Calculated properties

DFT-HSE06 run on regular N atom (as a self-trapping site) near the interface of SiO2 on Si3N4, at a depth of 3.1 Å in amorphous Si3N4 from interface 1, 3-fold coordinated by Si (remark: one site in one model; the glass itself may hold the carrier; this method missed its lab check) finished: thermodynamic transition level ε(-1/-2) relative to the valence band maximum of amorphous Si3N4 = 3.86 eV, separation between the amorphous Si3N4 conduction-band edge and the -1/-2 trap level, E_C − E_t = 0.59 eV, thermodynamic transition level ε(-1/-2) relative to the valence band maximum of amorphous SiO2 = 6.27 eV, separation between the amorphous SiO2 conduction-band edge and the -1/-2 trap level, E_C − E_t = 1.20 eV
HISS run on N vacancy near the amorphous Al2O3/amorphous Si3N4 interface, at a depth of 5.2 Å in amorphous Si3N4 from interface 2, 3-fold coordinated by Si (remark: one site in one model; one charge is only metastable; the defect moves or rebonds away from this site; its rebonding leaves an atom further out short of a bond; not converged with the cell's size; the same calculation in HSE06 missed its lab check) finished: thermodynamic transition level ε(+3/+2) relative to the valence band maximum of amorphous Si3N4 = 5.91 eV